Computed values

Zr$_{4}$AlAs (#124) by r2SCAN → Zr-4d N(E$_{F}$) per eV per Zr atom 0.61, Al-3p N(E$_{F}$) per eV per Al atom 0.29, As-4s N(E$_{F}$) per eV per As atom 0.010, As-4p N(E$_{F}$) per eV per As atom 0.078
Au$_{2}$BiSb$_{3}$ (#148) by r2SCAN+rVV10 → Au-5d N(E$_{F}$) per eV per Au atom 0.14, Bi-6s N(E$_{F}$) per eV per Bi atom 0.037, Bi-6p N(E$_{F}$) per eV per Bi atom 0.42, Sb-5s N(E$_{F}$) per eV per Sb atom 0.060, Sb-5p N(E$_{F}$) per eV per Sb atom 0.43